First-principles data

[DFT-r2SCAN] MoSiC2 (P3m1), neutral C interstitial (C(i)), 32 atoms per supercell: greatest distance moved by any host atom = 0.740 angstrom
[DFT-PBEsol] SnSiS2Se2 (C2), neutral S vacancy (V(S)), biaxial ε∥ = +3% on (001) ≡ {110}_tet, 30 atoms/cell: greatest distance moved by any host atom = 0.625 angstrom
[DFT (LDA)] gallium phosphide (GaP) (R-3m), neutral P interstitial (P(i)), 28 atoms per supercell: greatest distance moved by any host atom = 1.191 angstrom
[DFT (LDA)] AlGaIn4N6 (P3m1), neutral N vacancy (V(N)) (site 4 of 6), 36 atoms per supercell: greatest distance moved by any host atom = 0.165 angstrom
[DFT (LDA)] AlBAs2 (R3m), neutral As vacancy (V(As)) (next to 1 B), 28 atoms per supercell: greatest distance moved by any host atom = 0.472 angstrom
[r2SCAN+D3(BJ)] 1T-titanium disulfide, neutral Cu at an interstitial site (Cu(i)), 27 atoms per supercell: greatest distance moved by any host atom = 0.115 angstrom
[DFT-r2SCAN] Cu (Fm-3m), neutral C interstitial, 27-atom cell: greatest distance moved by any host atom = 0.107 angstrom
[DFT-PBE] Y3GaN4 (P3m1), neutral N vacancy (V(N)) (site 2 of 4), 32 atoms per supercell: greatest distance moved by any host atom = 0.082 angstrom
[DFT-PBE] HfZrN2 (P-6m2), neutral N interstitial, 36-atom cell: greatest distance moved by any host atom = 0.661 angstrom
[DFT-PBE] ordered Sc0.75Al0.25N (I4/mmm), neutral H at an interstitial site (H(i)), 32 atoms per supercell: greatest distance moved by any host atom = 0.337 angstrom
[DFT-PBE] Bi4YLaLi6 (P2/m), neutral Li interstitial (Li(i)), 24 atoms per supercell: greatest distance moved by any host atom = 0.449 angstrom
[DFT-PBEsol] Li7SbO6 (R3), neutral Li interstitial (Li(i)), 28 atoms per supercell: greatest distance moved by any host atom = 1.984 angstrom